Simulation summary

1. W(110), with half a layer of O in threefold hollows (2×1), surface W atom (bonded to 2 O and 10 W, and to Cl of the adsorbate; 1.1 Å below the adsorbate-free surface's top heavy atom; one of 2 alike) beside the adsorbed product of the step TiCl4 → TiCl3* + Cl*, coverage 0.88 per nm²: r²SCAN on r²SCAN+rVV10 geometries (remark: the product may have lower forms) Q$_{Bader}$ of W (ground state) 0.75 e, Bader charge of W with the core hole (hole charge included) 0.20 e, full span of initial-state W 4f7/2 XPS shifts within the set of like atoms (highest − lowest) 0.08 eV